ScSbTe3, two-dimensional crystal, double layer, interlayer rotation 180°, Te at the Sb top site
functional: r2SCAN+rVV10
remark: doubtful
ionization energy: 3.53 eV